Calculated properties

α-alumina, Ge–Zr complex (GeAl–ZrAl), charge -1, spin 1/2, about C3 symmetry, nucleus: O with 4 Al at 1.81 to 2.02 Å, 4.2 Å from the atom with the most spin, mean of 3 alike | PBEsol on HSE06 geometries | ¹⁷O isotropic hyperfine coupling constant -5.16 MHz | A$_{dip}$(¹⁷O) (A∥ = A$_{iso}$ + 2A_dip) -0.47 MHz | atomic spin population (Voronoi partitioning) 0.003 electrons
ferroelectric orthorhombic hafnium oxide, La–Ta complex (LaHf–TaHf), charge -3, spin 1/2, about C1 symmetry, nucleus: O with 1 Ta at 2.05 Å, 2 Hf at 2.07 Å and 1 La at 2.57 Å, 2.05 Å from the atom with the most spin | PBEsol on HSE06 geometries (remark: the electron may be partly the host's own) | ¹⁷O isotropic hyperfine coupling constant 1.22 MHz | A$_{dip}$(¹⁷O) (A∥ = A$_{iso}$ + 2A_dip) -4.31 MHz | atomic spin population (Voronoi partitioning) 0.050 electrons